{"formula": "ordered Cs0.75Rb0.25CaAs0.5Sb0.5", "sg": "I4mm", "xc": "PBEsol", "electron effective mass [m0]": 0.22}
{"formula": "ZnTl2SiSe4", "sg": "I-42m", "xc": "r2SCAN", "electron effective mass [m0]": 0.31}
{"formula": "BiSbTe3", "sg": "Cm", "xc": "r2SCAN+D3(BJ)", "electron effective mass [m0]": 0.11}
{"formula": "KMgCuS2", "sg": "P2/c", "xc": "PBEsol", "electron effective mass [m0]": 0.77}
{"formula": "PbCd2Se3", "sg": "Imm2", "xc": "TPSS", "electron effective mass [m0]": 0.38}
{"formula": "MgPb2SnTe4", "sg": "P2/m", "xc": "r2SCAN", "remark": "doubtful", "electron effective mass [m0]": 0.23}
{"formula": "CsAgF2", "sg": "R-3m", "xc": "PBEsol", "electron effective mass [m0]": 0.91}
{"formula": "K2Mg3GeP4", "sg": "C222", "xc": "r2SCAN", "electron effective mass [m0]": 0.43}
{"formula": "ordered InAs0.25P0.25Sb0.5", "sg": "I-4", "xc": "r2SCAN", "remark": "doubtful: the gap is so narrow that the bands may be inverted", "electron effective mass [m0]": 0.02}
{"formula": "ordered In0.6Ga0.2Al0.2P", "sg": "R3m", "xc": "r2SCAN", "electron effective mass [m0]": 0.13}
{"formula": "BiSb3S4Te2", "sg": "Pm", "xc": "rVV10", "electron effective mass [m0]": 0.17}
{"formula": "CsGaCdBr6", "sg": "P312", "xc": "mBEEF", "electron effective mass [m0]": 0.79}